With HSE06, we obtain for B on Ba's site in tetragonal BaTiO3 (P4mm) (remark: the perfect host is probably unstable at 0 K) a shortest B–O separation, defect charge +1 of 1.38 angstrom, a B off-site displacement, q = +1 of 1.72 angstrom, a shortest B–O separation, defect charge 0 of 1.38 angstrom and a B off-site displacement, q = 0 of 1.71 angstrom.
With DD-RSH-CAM, we obtain for B on O's site in HfZrO4 (P21) (an ordered alloy, on the 2a site with 2 Zr + 1 Hf + 1 O neighbours at a mean 2.21 Å) a shortest B–O separation, defect charge -1 of 1.55 angstrom, a B off-site displacement, q = -1 of 1.06 angstrom, a shortest B–Zr separation, defect charge -3 of 2.11 angstrom and a B off-site displacement, q = -3 of 0.39 angstrom.
Calculations on B_i in bromellite (beryllium oxide) with r2SCAN yield a shortest B–O separation, defect charge +1 of 1.22 angstrom, a shortest B–O separation, defect charge 0 of 1.28 angstrom, a shortest B–O separation, defect charge -1 of 1.38 angstrom and a shortest B–O separation, defect charge -3 of 1.50 angstrom.